Computed values

Formula	Space group	System	Method	Remark	Work function Φ [eV]
orthorhombic V5Ru6Zn (010)	Cmmm	18.9 Å film	r²SCAN	-	4.87
MgTaIrZn	F-43m	(110) surface, 17.7 Å film	r2SCAN+SOC	-	4.42
SrLa4Pt4	-	(100) film, about 10 Å thick (on the ordered crystal's own axes), with Y for the outermost La	HSE06	-	3.06
cubic UGe3 (111)	Pm-3m	4.8 Å film	PBEsol	-	4.05
MgZr2	-	(10-11) film, about 14 Å thick	LDA	-	4.01
tetragonal AuAl (101)	I4/mcm	10.5 Å film	PBEsol+D3(BJ)	-	4.01
CoIn2	-	(101) film, about 8 Å thick	PBEsol	-	4.38
MnPt2Zn8	Immm	(010) surface, 10.5 Å film	r²SCAN	not the ground state	4.39
ZrPd2Cu	-	(100) film, about 8 Å thick ({110} on the underlying tetragonal axes)	PBEsol	-	4.27
orthorhombic ScNiP (010)	Pnma	5.6 Å film	r²SCAN	-	3.98
Sn3AsTe2	C2/m	(001) surface, 13.1 Å film	HISS+SOC	-	4.86
monoclinic Ni7In3 (010)	C2/m	3.8 Å film	r²SCAN	-	4.51